Relaxed structures from a DFT study of an O vacancy near the interface of amorphous SiO2 on β-Ga2O3(-201)

They can include metastable forms and reference structures, such as a clean host or a free molecule. Learned potentials proposed many of the starting structures, and made any amorphous part.

A reaction's end (Ga60HO155Si33, charge +1), relaxed in r2SCAN:
249
Lattice="10.5862 0 0 0.3246 10.5813 0 0 0 27.0751" pbc="T T T"
Ga 4.101 6.842 0.273
Ga 7.994 0.61 0.362
Ga 10.258 2.909 0.638
Ga 1.756 4.777 0.687
O 9.78 1.125 0.841
O 3.508 5.182 0.844
O 5.817 7.189 0.893
O 8.047 9.413 0.895
O 1.419 3.043 1.127
O 8.972 6.565 1.065
O 2.076 0.344 1.214
Ga 6.373 8.853 1.307
O 10.769 8.9 1.268
O 6.943 1.653 1.413
O 3.037 8.008 1.373
O 4.112 2.396 1.478
O 6.289 4.494 1.461
O 5.136 10.127 1.526
O 9.069 3.877 1.584
O 0.833 5.982 1.704
Ga 4.551 4.107 2.21
Ga 0.145 0.093 2.274
Ga 5.315 1.228 2.334
Ga 7.437 3.253 2.301
Ga 6.575 6.125 2.328
Ga 9.031 8.465 2.264
Ga 2.47 2.107 2.404
Ga 1.482 7.56 2.418
Ga 3.52 9.623 2.404
Ga 9.688 5.475 2.544
O 7.191 8.013 2.974
O 0.784 1.531 3.323
O 1.706 9.326 3.329
O 9.521 10.062 3.267
O 2.975 3.691 3.41
O 5.072 5.693 3.394
O 10.032 7.297 3.425
O 3.48 0.758 3.461
O 5.777 2.889 3.454
O 7.946 5.329 3.453
O 6.351 0.121 3.65
O 8.518 2.295 3.669
O 4.52 8.562 3.687
O 10.701 4.397 3.756
O 2.302 6.559 3.805
Ga 8.026 0.615 4.162
Ga 10.22 2.693 4.198
Ga 1.834 4.835 4.229
Ga 4.034 6.89 4.257
Ga 6.186 9.058 4.252
Ga 1.533 9.43 5.215
Ga 3.399 0.952 5.297
Ga 5.577 3.096 5.253
Ga 7.758 5.237 5.289
Ga 9.926 7.325 5.284
O 5.073 1.432 5.892
O 7.258 3.573 5.882
O 9.438 5.665 5.918
O 1.008 7.792 5.88
O 3.194 9.864 5.868
O 0.044 0.041 6.022
O 6.568 6.439 6.013
O 8.717 8.516 6.004
O 7.876 0.724 6.052
O 2.236 2.154 6.08
O 10.072 2.819 6.081
O 4.425 4.268 6.084
O 1.657 4.93 6.104
O 3.832 7.051 6.108
O 6.006 9.185 6.085
Ga 9.38 10.042 7.024
Ga 6.085 0.368 7.11
Ga 0.685 1.568 7.074
Ga 8.287 2.469 7.059
Ga 2.868 3.688 7.096
Ga 10.487 4.555 7.11
Ga 5.036 5.818 7.077
Ga 2.065 6.682 7.083
Ga 7.188 7.933 7.095
Ga 4.22 8.82 7.112
O 9.477 1.22 8.084
O 3.256 5.427 8.112
O 5.435 7.572 8.091
O 2.676 8.211 8.131
O 7.605 9.689 8.086
O 4.846 10.37 8.132
O 6.763 1.888 8.181
O 1.071 3.32 8.165
O 8.932 3.945 8.197
O 0.523 6.087 8.151
O 6.081 4.77 8.311
O 8.224 6.833 8.32
O 10.379 8.974 8.289
O 1.666 0.514 8.358
O 3.873 2.635 8.371
Ga 9.921 7.287 8.838
Ga 5.561 3.106 8.874
Ga 7.762 5.158 8.917
Ga 1.496 9.402 8.857
Ga 3.359 0.96 8.966
Ga 9.322 1.335 9.903
Ga 5.249 7.693 9.939
Ga 7.418 9.815 9.939
Ga 0.903 3.442 10.028
Ga 3.09 5.541 9.953
O 6.967 8.105 10.431
O 4.774 6.003 10.473
O 9.118 10.274 10.467
O 0.339 1.806 10.641
O 2.579 3.903 10.62
O 5.554 3.304 10.744
O 9.786 7.32 10.71
O 4.189 8.943 10.707
O 1.301 9.449 10.712
O 5.976 0.359 10.837
O 3.131 1.164 10.795
O 7.615 5.202 10.811
O 1.998 6.795 10.753
O 10.306 4.59 10.94
O 8.251 2.276 11.316
Ga 7.944 7.047 11.634
Ga 10.207 9.155 11.627
Ga 0.485 6.185 11.682
Ga 2.681 8.384 11.728
Ga 6.34 1.948 11.787
Ga 5.692 4.968 11.789
Ga 1.476 0.686 11.896
Ga 3.495 2.814 11.996
Ga 8.743 4.179 12.026
Ga 4.664 10.461 11.968
O 8.62 8.665 12.494
O 6.322 6.511 12.64
O 10.366 0.149 12.68
O 2.938 10.011 12.703
O 4.786 1.621 12.763
O 4.173 4.421 12.835
Ga 9.164 1.441 12.862
O 1.907 2.293 12.931
O 0.647 7.835 12.854
O 1.385 5.143 13
O 8.892 5.92 12.994
O 3.601 7.289 12.991
O 6.846 3.673 13.213
O 5.687 9.4 13.257
O 9.651 3.119 13.382
O 7.499 0.704 13.48
Ga 3.054 5.685 13.585
Ga 7.458 9.391 13.638
Ga 5.299 7.647 13.708
Ga 0.837 3.53 13.752
H 7.128 1.279 14.187
Si 8.373 6.499 14.495
Si 0.532 7.826 14.495
O 7.385 7.796 14.608
Si 6.73 3.87 14.882
O 1.689 6.821 15.044
O 0.804 9.335 14.974
O 9.776 7.108 15.088
O 7.656 5.201 15.217
O 4.83 7.232 15.401
O 7.405 2.449 15.494
O 0.836 4.149 15.471
O 9.284 0.477 15.608
O 3.248 5.131 15.568
Si 1.609 5.459 15.963
Si 0.518 10.483 16.078
O 1.23 1.162 16.209
Si 4.402 4.069 16.24
O 3.39 2.787 16.327
Si 8.101 1.273 16.428
Si 4.867 8.018 16.772
O 3.929 9.361 16.843
O 6.907 0.297 16.911
O 6.398 8.456 17.149
Si 2.226 2.037 17.2
O 1.059 5.928 17.375
O 0.538 9.655 17.451
O 8.926 1.81 17.673
O 4.717 4.574 17.771
O 4.272 7.105 17.987
Si 6.782 9.748 18.031
O 3.108 1.084 18.136
O 1.395 2.983 18.241
O 8.103 4.182 18.179
Si 3.849 10.133 18.282
O 9.235 6.421 18.707
Si 4.962 5.875 18.764
O 6.549 6.197 18.835
Si 0.272 6.28 18.756
O 5.397 10.118 18.836
Si 8.486 2.78 18.874
Si 1.034 9.254 18.941
O 8.033 9.491 19.03
Si 7.964 5.501 19.117
O 2.617 9.511 19.148
O 0.826 7.691 19.253
O 7.135 2.207 19.564
Si 0.724 3.45 19.665
O 0.658 5.066 19.732
O 9.8 2.866 19.8
O 10.58 10.103 19.859
O 4.356 5.785 20.263
Si 9.036 9.779 20.285
O 7.963 4.973 20.646
O 1.507 3.007 20.983
O 8.133 0.44 21.112
Si 6.985 1.556 21.058
O 5.528 0.893 21.273
O 9.135 8.534 21.314
O 3.353 10.282 21.729
Si 4.431 5.558 21.895
Si 7.352 4.349 22.024
O 7.39 2.73 22.084
O 5.784 4.709 22.147
Si 4.184 0.805 22.175
O 3.594 2.288 22.219
Si 2.376 3.32 22.311
O 3.062 4.782 22.301
O 0.915 8.784 22.537
Si 9.855 8.653 22.773
Si 2.194 9.775 22.817
O 4.539 6.859 22.869
O 8.315 4.917 23.178
O 1.212 0.581 23.29
O 9.309 10.011 23.49
O 9.342 7.351 23.591
O 4.616 0.477 23.696
O 1.468 3.098 23.664
O 3.089 9.181 24.02
Si 8.284 6.225 24.13
O 6.738 6.62 24.213
Si 5.225 7.154 24.349
Si 0.945 1.729 24.371
O 9.955 1.605 24.74
O 5.539 8.728 24.665
Si 4.431 9.873 24.65
Si 9.013 0.254 24.882
O 4.282 6.638 25.547
O 7.691 0.746 25.642
O 8.701 5.823 25.622
O 1.708 1.447 25.792
O 9.914 9.703 25.915
O 4.096 10.459 26.125
O 0.242 7.236 26.316
O 1.799 9.396 26.317
Si 2.272 0.181 26.654
O 10.703 4.645 26.713
Si 0.374 8.791 26.689
Si 9.784 6.057 26.771

A reaction's end (Ga60HO155Si33, charge +1), relaxed in r2SCAN:
249
Lattice="10.5862 0 0 0.3246 10.5813 0 0 0 27.0751" pbc="T T T"
Ga 4.09 6.823 0.314
Ga 7.981 0.597 0.356
Ga 10.248 2.905 0.643
Ga 1.751 4.765 0.696
O 9.766 1.12 0.827
O 3.499 5.164 0.874
O 5.811 7.176 0.906
O 8.039 9.4 0.885
O 1.406 3.038 1.139
O 8.976 6.58 1.08
O 2.062 0.354 1.208
Ga 6.366 8.843 1.311
O 10.766 8.909 1.256
O 6.93 1.643 1.399
O 3.017 8.003 1.371
O 4.102 2.383 1.477
O 6.284 4.483 1.466
O 5.12 10.115 1.5
O 9.054 3.879 1.573
O 0.815 5.983 1.687
Ga 4.548 4.087 2.224
Ga 0.131 0.087 2.271
Ga 5.305 1.212 2.325
Ga 7.43 3.236 2.296
Ga 6.57 6.112 2.338
Ga 9.025 8.45 2.251
Ga 2.462 2.093 2.408
Ga 1.462 7.554 2.425
Ga 3.511 9.614 2.398
Ga 9.678 5.467 2.553
O 7.189 8.001 2.973
O 0.774 1.518 3.322
O 1.696 9.319 3.322
O 9.509 10.05 3.256
O 2.972 3.669 3.417
O 5.068 5.678 3.397
O 10.037 7.294 3.42
O 3.474 0.738 3.455
O 5.773 2.869 3.451
O 7.944 5.323 3.46
O 6.345 0.102 3.634
O 8.514 2.278 3.655
O 10.697 4.379 3.741
O 4.52 8.547 3.667
O 2.297 6.539 3.788
Ga 8.017 0.6 4.161
Ga 10.211 2.677 4.201
Ga 1.828 4.817 4.221
Ga 4.026 6.88 4.247
Ga 6.182 9.042 4.252
Ga 1.513 9.43 5.209
Ga 3.393 0.923 5.295
Ga 5.58 3.069 5.253
Ga 7.76 5.218 5.297
Ga 9.908 7.325 5.278
O 5.068 1.405 5.883
O 7.258 3.552 5.879
O 9.443 5.657 5.911
O 0.998 7.782 5.857
O 3.182 9.835 5.86
O 0.023 0.036 6.012
O 7.863 0.712 6.047
O 6.563 6.413 6.018
O 8.694 8.508 5.992
O 2.228 2.125 6.072
O 10.065 2.808 6.076
O 4.421 4.246 6.063
O 1.65 4.912 6.089
O 3.825 7.032 6.093
O 5.99 9.16 6.079
Ga 2.054 6.668 7.04
Ga 9.358 10.039 7.029
Ga 6.073 0.35 7.115
Ga 0.667 1.554 7.082
Ga 8.279 2.452 7.073
Ga 2.873 3.65 7.072
Ga 10.485 4.54 7.105
Ga 5.041 5.783 7.067
Ga 7.17 7.921 7.099
Ga 4.207 8.791 7.109
O 9.468 1.218 8.099
O 1.076 3.31 8.146
O 3.254 5.405 8.056
O 5.411 7.539 8.087
O 2.661 8.166 8.133
O 7.587 9.67 8.082
O 4.832 10.345 8.118
O 6.755 1.863 8.18
O 8.924 3.943 8.178
O 0.537 6.075 8.154
O 10.373 8.95 8.242
O 1.666 0.483 8.333
O 6.054 4.725 8.337
O 8.208 6.807 8.299
O 3.881 2.62 8.372
Ga 9.903 7.272 8.8
Ga 1.48 9.38 8.833
Ga 5.568 3.051 8.95
Ga 7.742 5.136 8.913
Ga 3.352 0.94 8.954
Ga 9.301 1.345 9.945
Ga 3.095 5.493 9.856
Ga 5.202 7.685 9.94
Ga 7.398 9.812 9.948
Ga 0.894 3.433 10.01
O 6.928 8.088 10.395
O 9.12 10.25 10.412
O 4.739 5.983 10.486
O 0.374 1.778 10.582
O 2.571 3.899 10.603
O 9.763 7.314 10.663
O 4.133 8.952 10.667
O 1.268 9.342 10.676
O 3.134 1.165 10.771
O 5.558 3.211 10.819
O 7.591 5.176 10.804
O 5.963 0.353 10.852
O 10.257 4.566 10.87
O 2.079 6.599 10.988
O 8.277 2.286 11.331
Ga 7.888 7.049 11.617
Ga 10.18 9.181 11.626
Ga 0.295 6.187 11.703
Ga 2.641 8.472 11.749
Ga 5.735 4.905 11.772
Ga 1.452 0.767 11.908
Ga 3.552 2.771 11.942
Ga 6.404 1.827 12.003
Ga 8.752 4.111 11.99
Ga 4.649 10.458 11.96
O 8.586 8.656 12.436
O 10.362 0.176 12.644
O 6.298 6.481 12.622
Ga 2.895 5.762 12.723
O 2.898 10.08 12.69
O 4.739 1.587 12.806
O 4.126 4.435 12.772
O 0.647 7.861 12.848
O 1.921 2.344 12.891
O 8.91 5.938 12.94
Ga 9.108 1.398 13.031
O 1.201 5.174 13.007
O 3.568 7.39 13.007
O 6.821 3.7 13.223
O 5.649 9.362 13.202
O 7.45 0.741 13.41
O 9.661 3.114 13.415
Ga 7.432 9.502 13.553
Ga 5.298 7.617 13.708
Ga 0.854 3.528 13.777
Si 8.389 6.574 14.441
Si 0.585 7.823 14.499
O 7.395 7.862 14.536
Si 6.787 3.93 14.871
O 9.791 7.143 15.048
O 0.822 9.351 14.974
O 1.737 6.835 15.06
O 7.67 5.281 15.18
O 4.909 7.159 15.407
O 9.338 0.595 15.531
O 1.1 4.109 15.471
O 7.421 2.602 15.596
Si 1.7 5.506 16.002
Si 0.554 10.547 16.021
O 1.286 1.219 16.11
Si 4.433 4.12 16.206
O 3.307 5.266 16.225
Si 8.095 1.323 16.346
O 3.534 2.774 16.286
O 6.95 0.28 16.827
Si 4.931 7.96 16.758
O 3.966 9.28 16.836
Si 2.284 2.073 17.107
O 6.45 8.416 17.16
O 0.839 5.942 17.285
O 0.57 9.796 17.441
O 8.882 1.828 17.651
O 3.154 1.082 18.022
O 4.969 4.459 18.017
O 4.365 7.029 18
Si 6.836 9.755 17.967
O 1.489 3.005 18.196
O 8.076 4.258 18.245
Si 3.896 10.139 18.222
H 5.551 3.761 18.373
Si 0.301 6.317 18.744
Si 8.51 2.816 18.849
O 5.449 10.152 18.766
O 9.269 6.469 18.88
Si 1.076 9.312 18.903
Si 5.054 5.971 18.95
O 8.082 9.512 18.978
O 6.619 6.282 19.065
O 2.664 9.561 19.121
O 0.9 7.736 19.169
Si 8.029 5.53 19.263
O 7.135 2.29 19.573
Si 0.8 3.484 19.607
O 9.861 2.922 19.72
O 0.778 5.103 19.692
O 10.616 10.111 19.862
Si 9.064 9.788 20.25
O 4.342 5.845 20.373
O 8.022 4.927 20.756
O 1.561 3.018 20.937
Si 6.976 1.562 21.042
O 8.131 0.455 21.055
O 5.501 0.922 21.217
O 9.141 8.545 21.285
O 3.339 10.274 21.725
Si 4.428 5.553 22.002
O 7.368 2.69 22.126
Si 7.356 4.308 22.11
Si 4.185 0.782 22.164
O 5.787 4.697 22.186
O 3.576 2.256 22.281
Si 2.363 3.299 22.315
O 3.066 4.756 22.359
O 0.908 8.774 22.545
Si 9.844 8.639 22.755
Si 2.19 9.763 22.824
O 4.533 6.856 22.953
O 1.212 0.564 23.311
O 8.291 4.86 23.288
O 9.336 7.319 23.55
O 9.269 9.985 23.471
O 4.691 0.396 23.645
O 1.403 3.089 23.629
O 3.104 9.172 24.016
Si 8.286 6.224 24.165
O 6.747 6.647 24.231
Si 0.893 1.727 24.362
Si 5.228 7.146 24.432
O 9.9 1.591 24.691
Si 4.432 9.878 24.662
O 5.51 8.711 24.802
Si 8.981 0.23 24.864
O 7.662 0.709 25.635
O 4.284 6.574 25.595
O 8.706 5.867 25.66
O 1.629 1.483 25.804
O 9.919 9.691 25.887
O 4.065 10.562 26.083
O 0.266 7.24 26.32
O 1.804 9.419 26.304
Si 2.243 0.224 26.647
O 10.703 4.644 26.71
Si 0.384 8.8 26.681
Si 9.807 6.069 26.798

A reaction's end (Ga60HO155Si33, charge +1), relaxed in r2SCAN:
249
Lattice="10.5862 0 0 0.3246 10.5813 0 0 0 27.0751" pbc="T T T"
Ga 4.107 6.868 0.32
Ga 8.013 0.612 0.382
Ga 10.288 2.9 0.626
Ga 1.777 4.782 0.675
O 9.803 1.119 0.844
O 3.531 5.186 0.844
O 5.842 7.195 0.901
O 8.072 9.412 0.898
O 8.976 6.534 1.039
O 1.446 3.05 1.123
O 2.08 0.337 1.239
Ga 6.397 8.86 1.312
O 10.769 8.893 1.266
O 6.967 1.656 1.427
O 3.054 8.02 1.406
O 4.136 2.397 1.478
O 6.317 4.492 1.453
O 5.156 10.131 1.525
O 9.1 3.863 1.578
O 0.86 5.992 1.688
Ga 4.579 4.11 2.207
Ga 0.179 0.097 2.277
Ga 5.337 1.233 2.339
Ga 7.466 3.258 2.302
Ga 6.612 6.123 2.313
Ga 9.055 8.483 2.276
Ga 2.496 2.116 2.407
Ga 1.489 7.564 2.429
Ga 3.546 9.628 2.42
Ga 9.721 5.473 2.516
O 7.226 8.017 2.977
O 0.818 1.54 3.321
O 1.729 9.33 3.334
O 9.551 10.075 3.268
O 3.008 3.695 3.407
O 7.983 5.331 3.436
O 5.108 5.698 3.384
O 10.069 7.303 3.409
O 3.516 0.763 3.464
O 5.807 2.895 3.457
O 6.382 0.125 3.65
O 8.55 2.308 3.671
O 0.15 4.408 3.742
O 4.556 8.565 3.69
O 2.333 6.561 3.802
Ga 8.056 0.627 4.159
Ga 10.255 2.704 4.186
Ga 1.869 4.836 4.226
Ga 4.067 6.89 4.248
Ga 6.223 9.061 4.25
Ga 1.585 9.432 5.216
Ga 3.459 0.951 5.301
Ga 5.628 3.103 5.257
Ga 7.809 5.245 5.27
Ga 9.972 7.336 5.271
O 5.13 1.437 5.897
O 7.311 3.584 5.877
O 9.489 5.675 5.902
O 1.054 7.794 5.874
O 3.25 9.862 5.866
O 0.103 0.053 6.002
O 7.928 0.742 6.047
O 6.623 6.437 6.017
O 8.766 8.543 5.971
O 2.311 2.159 6.086
O 10.141 2.828 6.068
O 4.466 4.273 6.073
O 1.711 4.926 6.098
O 3.88 7.047 6.101
O 6.05 9.193 6.081
Ga 8.347 2.476 7.048
Ga 9.44 10.056 7.003
Ga 6.14 0.389 7.121
Ga 0.756 1.568 7.057
Ga 2.942 3.681 7.113
Ga 10.557 4.557 7.086
Ga 5.08 5.814 7.07
Ga 2.119 6.679 7.069
Ga 7.237 7.963 7.07
Ga 4.275 8.822 7.113
O 9.56 1.228 8.053
O 3.301 5.422 8.113
O 0.58 6.088 8.133
O 5.489 7.569 8.083
O 2.735 8.202 8.123
O 7.662 9.714 8.076
O 4.908 10.369 8.141
O 6.836 1.898 8.189
O 1.152 3.323 8.163
O 8.998 3.966 8.156
O 1.752 0.514 8.335
O 6.107 4.749 8.3
O 8.293 6.89 8.265
O 10.451 8.998 8.264
O 3.963 2.64 8.415
Ga 7.802 5.205 8.766
Ga 9.996 7.309 8.803
Ga 1.572 9.409 8.845
Ga 3.43 0.962 8.993
Ga 5.653 3.089 8.968
Ga 9.457 1.307 9.866
Ga 5.298 7.707 9.929
Ga 7.449 9.876 9.928
Ga 1.041 3.395 10.025
Ga 3.126 5.549 9.952
O 7.008 8.156 10.42
O 9.173 10.277 10.447
O 4.818 6.008 10.453
O 0.489 1.75 10.589
O 7.708 5.298 10.636
O 2.686 3.899 10.658
O 9.875 7.325 10.665
O 4.219 8.937 10.696
O 1.373 9.447 10.691
O 6 0.412 10.829
O 3.184 1.164 10.822
O 5.729 3.29 10.844
O 2.033 6.767 10.774
O 10.439 4.516 10.98
O 8.48 2.298 11.214
Ga 8.025 7.064 11.541
Ga 10.276 9.153 11.577
Ga 8.732 4.164 11.687
Ga 0.514 6.171 11.731
Ga 5.673 4.974 11.774
Ga 2.738 8.35 11.753
Ga 1.542 0.661 11.889
Ga 6.424 1.867 12
Ga 4.708 10.446 11.974
Ga 3.524 2.814 12.083
O 8.725 8.627 12.487
O 6.447 6.431 12.598
O 10.443 0.148 12.655
O 2.992 9.99 12.713
Ga 9.158 1.353 12.798
O 4.773 1.609 12.818
O 9.086 5.948 12.837
O 0.798 7.879 12.815
O 4.246 4.413 12.924
O 1.876 2.32 12.966
O 7.261 3.627 13.037
O 3.724 7.247 12.977
O 1.459 5.153 13.065
O 5.761 9.349 13.202
O 7.519 0.739 13.287
Ga 7.537 9.486 13.542
O 9.577 3.026 13.703
Ga 3.131 5.705 13.693
Ga 5.46 7.59 13.715
Ga 0.865 3.562 13.83
Si 8.553 6.55 14.34
Si 8.117 3.608 14.447
Si 0.652 7.925 14.445
O 7.438 7.741 14.509
O 0.905 9.421 14.941
O 9.868 7.251 14.982
O 8.186 5.105 15.059
O 1.738 6.897 15.083
O 4.818 7.185 15.373
O 7.688 2.481 15.513
O 0.623 4.292 15.481
O 9.13 0.21 15.687
O 3.074 5.121 15.742
H 5.213 3.759 15.892
Si 1.455 5.558 16.003
Si 0.388 10.34 16.157
O 0.942 1.095 16.423
Si 8.038 1.173 16.435
O 2.946 2.766 16.52
Si 3.965 4.003 16.607
Si 4.79 7.988 16.742
O 3.833 9.327 16.826
O 6.724 0.353 16.903
O 6.311 8.454 17.133
Si 1.922 1.922 17.433
O 0.875 6.014 17.408
O 0.438 9.369 17.433
O 8.819 1.661 17.748
O 4.15 7.089 17.947
Si 6.654 9.764 18.011
O 4.208 4.516 18.126
O 8.037 4.104 18.161
O 2.897 0.972 18.268
Si 3.714 10.031 18.302
O 1.125 2.858 18.473
O 9.002 6.428 18.646
O 6.334 6.033 18.742
Si 10.619 6.267 18.781
O 5.265 10.067 18.841
Si 8.326 2.692 18.881
Si 4.728 5.895 18.856
Si 0.904 9.132 18.972
O 7.917 9.525 19.004
Si 7.784 5.435 19.06
O 2.502 9.328 19.142
O 0.603 7.618 19.415
O 6.928 2.19 19.537
O 0.346 5.027 19.738
Si 0.435 3.422 19.833
O 10.477 10.107 19.798
O 9.537 2.789 19.94
Si 8.929 9.812 20.255
O 4.215 6.006 20.378
O 7.786 4.984 20.611
Si 6.843 1.561 21.044
O 8.028 0.477 21.08
O 1.21 3.117 21.187
O 5.407 0.867 21.279
O 9.03 8.583 21.305
O 3.231 10.306 21.704
Si 7.209 4.371 22.004
Si 4.313 5.636 21.97
Si 4.039 0.853 22.141
O 3.452 2.339 22.079
O 7.227 2.751 22.063
O 5.648 4.748 22.163
Si 2.264 3.375 22.379
O 2.953 4.835 22.363
O 0.822 8.82 22.528
Si 9.762 8.686 22.758
Si 2.1 9.803 22.819
O 4.462 6.916 22.945
O 8.192 4.951 23.136
O 1.137 0.615 23.308
O 9.228 10.043 23.489
O 9.264 7.373 23.567
O 4.428 0.595 23.689
O 1.481 3.113 23.797
O 3.01 9.218 24.017
Si 8.223 6.237 24.119
O 6.693 6.67 24.284
Si 0.897 1.735 24.425
Si 5.191 7.237 24.387
O 5.503 8.828 24.588
Si 4.353 9.933 24.626
O 9.899 1.633 24.765
Si 8.976 0.265 24.89
O 8.709 5.782 25.577
O 4.251 6.759 25.595
O 7.66 0.729 25.673
O 1.636 1.413 25.845
O 9.936 9.716 25.89
O 4.069 10.474 26.128
O 10.8 7.234 26.289
O 1.808 9.357 26.353
Si 2.25 0.159 26.681
O 10.72 4.639 26.699
Si 9.777 6.036 26.738
Si 0.362 8.781 26.684
